Simulation summary

A Zn atom (neighbours O at 1.88, 1.92 and 1.97 Å; nearest metal In at 3.00 Å; 2.42 Å from the defect) at an O vacancy (charge +1; the missing O was bonded to 1 In and 2 Zn; nearest metals Zn at 1.9 Å, In at 2.0 Å, Zn at 2.4 Å, Zn at 2.8 Å and In at 3.4 Å) in amorphous In-Ga-Zn-O (In:Ga:Zn = 1:1:2) was studied in DFT-r2SCAN (remark: not checked against measurements; a learned potential made the glass; the isotropic part lacks core polarization; this form is never the stable one in HSE06), where its isotropic part of the ⁶⁷Zn hyperfine interaction equals 21.0 MHz, its smallest-magnitude ⁶⁷Zn A-tensor principal component equals 17.8 MHz, its ⁶⁷Zn hyperfine principal value (intermediate in magnitude) equals 19.5 MHz and its principal value of A(⁶⁷Zn) with the largest magnitude equals 25.8 MHz.

Within LAK on r²SCAN geometries, a Zn atom (neighbours O at 1.96, 1.99, 2.08 and 2.32 Å; nearest metal Ga at 2.78 Å; 1.64 Å from the defect) at an O vacancy (charge +1; the missing O was bonded to 2 Ga and 1 Zn; nearest metals Zn at 1.6 Å, Ga at 1.7 Å, Ga at 2.7 Å, Ga at 3.2 Å and Ga at 3.5 Å) in amorphous Ga-Zn oxide (Ga:Zn = 2:1) (remark: not checked against measurements; a learned potential made the glass; the isotropic part lacks core polarization; this form is never the stable one in HSE06) is found to have an isotropic part of the ⁶⁷Zn hyperfine interaction of 117 MHz, a smallest-magnitude ⁶⁷Zn A-tensor principal component of 108 MHz, a ⁶⁷Zn hyperfine principal value (intermediate in magnitude) of 109 MHz and a principal value of A(⁶⁷Zn) with the largest magnitude of 135 MHz.

Within DFT-r2SCAN, a Zn atom (neighbours O at 1.89, 2.01 and 2.46 Å; nearest metal Zn at 2.87 Å; 1.51 Å from the defect) with the most spin in its sphere at an O vacancy holding one H (charge 0; as H on metal; the missing O was bonded to 4 Zn; nearest metals Zn at 1.5 Å, Zn at 2.3 Å, Zn at 2.9 Å, Zn at 3.1 Å and Zn at 3.2 Å) in amorphous In-Ga-Zn-O (In:Ga:Zn = 1:1:4) (remark: not checked against measurements; a learned potential made the glass; it may ionize in a larger cell; the isotropic part lacks core polarization; this form is never the stable one in HSE06) is found to have an isotropic part of the ⁶⁷Zn hyperfine interaction of 564 MHz, a smallest-magnitude ⁶⁷Zn A-tensor principal component of 554 MHz, a ⁶⁷Zn hyperfine principal value (intermediate in magnitude) of 556 MHz and a principal value of A(⁶⁷Zn) with the largest magnitude of 582 MHz.

A Zn atom (neighbours O at 1.88, 2.02, 2.09 and 2.09 Å; H at 1.77 Å; nearest metal Ga at 2.88 Å; 1.77 Å from the defect) at interstitial H (charge 0; as H on metal; nearest metals Zn at 1.8 Å, Ga at 2.4 Å, Ga at 2.6 Å, Ga at 3.1 Å and Ga at 3.3 Å) in amorphous In-Ga-Zn oxide (In:Ga:Zn = 1:3:2) was studied in DFT-r2SCAN (remark: a learned potential made the glass; the isotropic part lacks core polarization; this form is never the stable one in HSE06), where its isotropic part of the ⁶⁷Zn hyperfine interaction equals -53.7 MHz, its smallest-magnitude ⁶⁷Zn A-tensor principal component equals -32.7 MHz, its ⁶⁷Zn hyperfine principal value (intermediate in magnitude) equals -58.6 MHz and its principal value of A(⁶⁷Zn) with the largest magnitude equals -69.9 MHz.

Within HSE06 on r²SCAN geometries, a Zn atom (neighbours O at 1.88, 1.92, 2.00 and 2.00 Å; nearest metal Ga at 2.81 Å; 4.59 Å from the defect) at an O vacancy (charge +1; the missing O was bonded to 2 Ga and 1 Zn; nearest metals Ga at 1.6 Å, Ga at 1.8 Å, Zn at 2.5 Å, Ga at 3.4 Å and Zn at 3.5 Å) in amorphous In-Ga-Zn oxide (In:Ga:Zn = 1:3:6) (remark: not checked against measurements; a learned potential made the glass; the isotropic part lacks core polarization; this form is never the stable one in HSE06) is found to have an isotropic part of the ⁶⁷Zn hyperfine interaction of 4.8 MHz, a smallest-magnitude ⁶⁷Zn A-tensor principal component of 4.1 MHz, a ⁶⁷Zn hyperfine principal value (intermediate in magnitude) of 4.2 MHz and a principal value of A(⁶⁷Zn) with the largest magnitude of 6.1 MHz.

Within HSE06 on r²SCAN geometries, a Zn atom (neighbours O at 2.00, 2.02, 2.03 and 2.07 Å; H at 1.69 Å; nearest metal In at 3.03 Å; 1.69 Å from the defect) at interstitial H (charge 0; as H on metal; nearest metals Zn at 1.7 Å, Zn at 1.8 Å, Zn at 2.9 Å, In at 3.1 Å and Zn at 3.2 Å) in amorphous indium-zinc oxide (1:2 In:Zn) (remark: a learned potential made the glass; the isotropic part lacks core polarization; this form is never the stable one in HSE06) is found to have an isotropic part of the ⁶⁷Zn hyperfine interaction of -59.3 MHz, a smallest-magnitude ⁶⁷Zn A-tensor principal component of -44.8 MHz, a ⁶⁷Zn hyperfine principal value (intermediate in magnitude) of -54.1 MHz and a principal value of A(⁶⁷Zn) with the largest magnitude of -79.0 MHz.

Within HSE06 on r²SCAN geometries, a Zn atom (neighbours O at 1.92, 1.99, 1.99 and 2.11 Å; H at 1.88 Å; nearest metal Zn at 2.78 Å; 1.88 Å from the defect) at interstitial H (charge 0; as H on metal; nearest metals Zn at 1.8 Å, Zn at 1.9 Å, In at 2.5 Å, Ga at 2.8 Å and Zn at 3.4 Å) in InGaZnO4 quenched into the amorphous state at 3 K ps⁻¹ (remark: a learned potential made the glass; the structure isn't a minimum in HSE06; the isotropic part lacks core polarization; this form is never the stable one in HSE06) is found to have an isotropic part of the ⁶⁷Zn hyperfine interaction of -41.2 MHz, a smallest-magnitude ⁶⁷Zn A-tensor principal component of -29.4 MHz, a ⁶⁷Zn hyperfine principal value (intermediate in magnitude) of -42.5 MHz and a principal value of A(⁶⁷Zn) with the largest magnitude of -51.7 MHz.

A Zn atom (neighbours O at 1.87, 1.91 and 2.00 Å; H at 1.63 Å; nearest metal Zn at 2.85 Å; 1.63 Å from the defect) at interstitial H (charge 0; as H on metal; nearest metals Zn at 1.6 Å, Zn at 1.9 Å, In at 2.4 Å, Zn at 3.1 Å and Zn at 3.2 Å) in amorphous In-Zn oxide (In:Zn = 1:1) was studied in HSE06 on r²SCAN geometries (remark: a learned potential made the glass; the structure isn't a minimum in HSE06; the isotropic part lacks core polarization; this form is never the stable one in HSE06), where its isotropic part of the ⁶⁷Zn hyperfine interaction equals -49.7 MHz, its smallest-magnitude ⁶⁷Zn A-tensor principal component equals -25.3 MHz, its ⁶⁷Zn hyperfine principal value (intermediate in magnitude) equals -53.0 MHz and its principal value of A(⁶⁷Zn) with the largest magnitude equals -70.7 MHz.

Within LAK on r²SCAN geometries, a Zn atom (neighbours O at 1.86, 1.91, 2.05 and 2.06 Å; nearest metal Zn at 2.71 Å; 4.7 Å from the defect) at an O vacancy (charge +1; the missing O was bonded to 4 Zn; nearest metals Zn at 1.7 Å, Zn at 2.0 Å, Zn at 2.4 Å, Zn at 2.5 Å and Zn at 3.4 Å) in amorphous indium-zinc oxide (1:3 In:Zn) (remark: not checked against measurements; a learned potential made the glass; the isotropic part lacks core polarization; this form is never the stable one in HSE06) is found to have an isotropic part of the ⁶⁷Zn hyperfine interaction of 18.8 MHz, a smallest-magnitude ⁶⁷Zn A-tensor principal component of 17.7 MHz, a ⁶⁷Zn hyperfine principal value (intermediate in magnitude) of 18.0 MHz and a principal value of A(⁶⁷Zn) with the largest magnitude of 20.6 MHz.

Within DFT-r2SCAN, a Zn atom (neighbours O at 1.90, 1.95 and 1.96 Å; nearest metal Ga at 2.88 Å; 1.91 Å from the defect) at an O vacancy (charge +1; the missing O was bonded to 1 Ga and 3 Zn; nearest metals Ga at 1.8 Å, Zn at 1.9 Å, Zn at 2.4 Å, Zn at 2.4 Å and Zn at 3.3 Å) in amorphous In-Ga-Zn oxide (In:Ga:Zn = 2:1:3) (remark: not checked against measurements; a learned potential made the glass; it may ionize in a larger cell; the isotropic part lacks core polarization; this form is never the stable one in HSE06) is found to have an isotropic part of the ⁶⁷Zn hyperfine interaction of 129 MHz, a smallest-magnitude ⁶⁷Zn A-tensor principal component of 120 MHz, a ⁶⁷Zn hyperfine principal value (intermediate in magnitude) of 121 MHz and a principal value of A(⁶⁷Zn) with the largest magnitude of 145 MHz.

A Zn atom (neighbours O at 1.95, 2.02, 2.03 and 2.06 Å; nearest metal Zn at 3.02 Å; 4.21 Å from the defect) at an O vacancy (charge +1; the missing O was bonded to 1 Ga and 2 Zn; nearest metals Ga at 1.8 Å, Zn at 2.1 Å, Zn at 2.3 Å, Zn at 3.2 Å and Ga at 3.4 Å) in amorphous gallium-zinc oxide (1:2 Ga:Zn) was studied in HSE06 on r²SCAN geometries (remark: not checked against measurements; a learned potential made the glass; it may ionize in a larger cell; the isotropic part lacks core polarization; this form is never the stable one in HSE06), where its isotropic part of the ⁶⁷Zn hyperfine interaction equals 34.3 MHz, its smallest-magnitude ⁶⁷Zn A-tensor principal component equals 33.4 MHz, its ⁶⁷Zn hyperfine principal value (intermediate in magnitude) equals 33.7 MHz and its principal value of A(⁶⁷Zn) with the largest magnitude equals 35.7 MHz.

A Zn atom (neighbours O at 1.90, 1.96, 2.07 and 2.34 Å; nearest metal Ga at 3.04 Å; 2.32 Å from the defect) at an O vacancy (charge +1; the missing O was bonded to 1 In, 2 Ga and 1 Zn; nearest metals Ga at 1.8 Å, Zn at 2.3 Å, Ga at 2.4 Å, In at 2.5 Å and Ga at 3.6 Å) in amorphous In-Ga-Zn-O (In:Ga:Zn = 1:2:1) was studied in LAK on r²SCAN geometries (remark: not checked against measurements; a learned potential made the glass; the isotropic part lacks core polarization; this form is never the stable one in HSE06), where its isotropic part of the ⁶⁷Zn hyperfine interaction equals 17.3 MHz, its smallest-magnitude ⁶⁷Zn A-tensor principal component equals 14.4 MHz, its ⁶⁷Zn hyperfine principal value (intermediate in magnitude) equals 15.1 MHz and its principal value of A(⁶⁷Zn) with the largest magnitude equals 22.2 MHz.

A Zn atom (neighbours O at 1.87, 1.91, 1.94 and 2.07 Å; H at 1.76 Å; nearest metal Zn at 2.79 Å; 1.76 Å from the defect) at interstitial H (charge 0; as H on metal; nearest metals Zn at 1.6 Å, Zn at 1.8 Å, Zn at 2.4 Å, Zn at 3.2 Å and Zn at 3.3 Å) in amorphous In-Ga-Zn-O (In:Ga:Zn = 5:1:6) was studied in LAK on r²SCAN geometries (remark: a learned potential made the glass; the structure isn't a minimum in HSE06; the isotropic part lacks core polarization; this form is never the stable one in HSE06), where its isotropic part of the ⁶⁷Zn hyperfine interaction equals -52.0 MHz, its smallest-magnitude ⁶⁷Zn A-tensor principal component equals -24.4 MHz, its ⁶⁷Zn hyperfine principal value (intermediate in magnitude) equals -52.3 MHz and its principal value of A(⁶⁷Zn) with the largest magnitude equals -79.3 MHz.

A Zn atom (neighbours O at 1.95, 1.98, 2.04 and 2.09 Å; nearest metal Zn at 2.92 Å; 3.44 Å from the defect) at an O vacancy holding one H (charge 0; as H on metal; the missing O was bonded to 1 In, 1 Ga and 1 Zn; nearest metals Ga at 1.8 Å, Zn at 1.9 Å, In at 2.7 Å, Zn at 3.0 Å and Zn at 3.3 Å) in amorphous In-Ga-Zn-O (In:Ga:Zn = 2:1:2) was studied in HSE06 on r²SCAN geometries (remark: not checked against measurements; a learned potential made the glass; it may ionize in a larger cell; the isotropic part lacks core polarization; this form is never the stable one in HSE06), where its isotropic part of the ⁶⁷Zn hyperfine interaction equals 24.8 MHz, its smallest-magnitude ⁶⁷Zn A-tensor principal component equals 23.4 MHz, its ⁶⁷Zn hyperfine principal value (intermediate in magnitude) equals 24.1 MHz and its principal value of A(⁶⁷Zn) with the largest magnitude equals 26.9 MHz.

The metal with the most spin at interstitial H (charge 0; with a neutral H atom or a hole on O) in amorphous gallium-zinc oxide (1:1 Ga:Zn) was studied in DFT-r2SCAN (remark: a learned potential made the glass; the isotropic part lacks core polarization; such forms are almost never the stable ones; some sites aren't minima in HSE06; some sites ionize in HSE06), where its isotropic ⁶⁷Zn hyperfine coupling (mean over 8 sites where that is Zn) equals -24.0 MHz, its isotropic ⁶⁷Zn hyperfine coupling (lowest of 8 sites where that is Zn) equals -51.0 MHz, its isotropic ⁶⁷Zn hyperfine coupling (highest of 8 sites where that is Zn) equals 31.0 MHz and its scatter (1σ) of the isotropic ⁶⁷Zn hyperfine coupling (over 8 sites where that is Zn) equals 27 MHz.

A Zn atom (neighbours O at 1.88, 1.99, 2.10, 2.12 and 2.39 Å; H at 1.77 Å; nearest metal Ga at 2.70 Å; 1.77 Å from the defect) at an O vacancy holding two H (charge +1; as two H on metals; the missing O was bonded to 3 Ga and 1 Zn; nearest metals Ga at 1.8 Å, Ga at 2.0 Å, Ga at 2.4 Å, Zn at 2.5 Å and Ga at 3.5 Å) in amorphous In-Ga-Zn-O (In:Ga:Zn = 1:4:1) was studied in DFT-r2SCAN (remark: a learned potential made the glass; the structure isn't a minimum in HSE06; the isotropic part lacks core polarization; this form is never the stable one in HSE06), where its isotropic part of the ⁶⁷Zn hyperfine interaction equals -36.7 MHz, its smallest-magnitude ⁶⁷Zn A-tensor principal component equals -15.1 MHz, its ⁶⁷Zn hyperfine principal value (intermediate in magnitude) equals -36.5 MHz and its principal value of A(⁶⁷Zn) with the largest magnitude equals -58.4 MHz.

Within HSE06 on r²SCAN geometries, a Zn atom (neighbours O at 1.97, 1.99, 2.00 and 2.25 Å; H at 1.75 Å; nearest metal Zn at 2.89 Å; 1.75 Å from the defect) at interstitial H (charge 0; as H on metal; nearest metals Zn at 1.7 Å, Zn at 1.9 Å, In at 2.7 Å, Ga at 3.1 Å and In at 3.3 Å) in amorphous In-Ga-Zn-O (In:Ga:Zn = 3:1:2) (remark: a learned potential made the glass; the structure isn't a minimum in HSE06; the isotropic part lacks core polarization; this form is never the stable one in HSE06) is found to have an isotropic part of the ⁶⁷Zn hyperfine interaction of -19.6 MHz, a smallest-magnitude ⁶⁷Zn A-tensor principal component of -4.7 MHz, a ⁶⁷Zn hyperfine principal value (intermediate in magnitude) of -22.6 MHz and a principal value of A(⁶⁷Zn) with the largest magnitude of -31.4 MHz.

Within HSE06 on r²SCAN geometries, a Zn atom (neighbours O at 1.86, 1.94 and 1.98 Å; nearest metal Zn at 2.62 Å; 2.21 Å from the defect) at an O vacancy holding one H (charge 0; as H on metal; the missing O was bonded to 1 In and 2 Zn; nearest metals In at 1.7 Å, Zn at 2.2 Å, Zn at 2.5 Å, Zn at 2.6 Å and Zn at 3.1 Å) in amorphous In-Zn oxide (In:Zn = 1:5) (remark: not checked against measurements; a learned potential made the glass; the isotropic part lacks core polarization; this form is never the stable one in HSE06) is found to have an isotropic part of the ⁶⁷Zn hyperfine interaction of 11.2 MHz, a smallest-magnitude ⁶⁷Zn A-tensor principal component of 4.0 MHz, a ⁶⁷Zn hyperfine principal value (intermediate in magnitude) of 7.0 MHz and a principal value of A(⁶⁷Zn) with the largest magnitude of 22.7 MHz.

Within DFT-r2SCAN, a Zn atom (neighbours O at 1.96, 1.97, 2.00 and 2.04 Å; nearest metal Zn at 2.71 Å; 4.6 Å from the defect) at an O vacancy (charge +1; the missing O was bonded to 2 In and 1 Ga; nearest metals In at 1.9 Å, Ga at 2.2 Å, In at 2.2 Å, Zn at 3.8 Å and In at 3.9 Å) in amorphous In-Ga-Zn-O (In:Ga:Zn = 2:1:1) (remark: not checked against measurements; a learned potential made the glass; the isotropic part lacks core polarization; this form is never the stable one in HSE06) is found to have an isotropic part of the ⁶⁷Zn hyperfine interaction of 5.2 MHz, a smallest-magnitude ⁶⁷Zn A-tensor principal component of 4.5 MHz, a ⁶⁷Zn hyperfine principal value (intermediate in magnitude) of 4.8 MHz and a principal value of A(⁶⁷Zn) with the largest magnitude of 6.2 MHz.

Within LAK on r²SCAN geometries, a Zn atom (neighbours O at 1.83, 1.90 and 2.03 Å; H at 1.68 Å; nearest metal Zn at 2.71 Å; 1.68 Å from the defect) at interstitial H (charge 0; as H on metal; nearest metals Zn at 1.7 Å, Zn at 1.8 Å, Zn at 3.0 Å, Zn at 3.1 Å and Zn at 3.3 Å) in amorphous gallium-zinc oxide (1:5 Ga:Zn) (remark: a learned potential made the glass; the isotropic part lacks core polarization; this form is never the stable one in HSE06) is found to have an isotropic part of the ⁶⁷Zn hyperfine interaction of -64.0 MHz, a smallest-magnitude ⁶⁷Zn A-tensor principal component of -51.0 MHz, a ⁶⁷Zn hyperfine principal value (intermediate in magnitude) of -56.0 MHz and a principal value of A(⁶⁷Zn) with the largest magnitude of -86.0 MHz.

Within LAK on r²SCAN geometries, a Zn atom (neighbours O at 1.98, 2.03, 2.03 and 2.09 Å; H at 1.85 Å; nearest metal Zn at 2.98 Å; 1.85 Å from the defect) at interstitial H (charge 0; as H on metal; nearest metals Zn at 1.9 Å, Zn at 2.8 Å, Zn at 3.0 Å, In at 3.0 Å and In at 3.1 Å) in amorphous indium-zinc oxide (5:1 In:Zn) (remark: a learned potential made the glass; the isotropic part lacks core polarization; this form is never the stable one in HSE06) is found to have an isotropic part of the ⁶⁷Zn hyperfine interaction of -45.2 MHz, a smallest-magnitude ⁶⁷Zn A-tensor principal component of -36.3 MHz, a ⁶⁷Zn hyperfine principal value (intermediate in magnitude) of -43.0 MHz and a principal value of A(⁶⁷Zn) with the largest magnitude of -56.2 MHz.